1. NaScP2O7 (space group P21/c): r2SCAN elastic constant (C11) 92.0 GPa, elastic constant (C12) 27.0 GPa, elastic constant (C13) 42.4 GPa, elastic constant (C22) 121 GPa, elastic constant (C23) 37.5 GPa, elastic constant (C33) 134 GPa
2. Ca3InAs3 (space group Pnma): r²SCAN+rVV10 electrons per atom (filled shells, In 5s) 1.1, band centre from the valence band top (filled shells, In 5s) -6.51 eV, electrons per atom (filled shells, In 5p) 2.0, electrons per atom (filled shells, As 4s) 1.7, band centre from the valence band top (filled shells, As 4s) -10.15 eV, electrons per atom (filled shells, As 4p) 4.5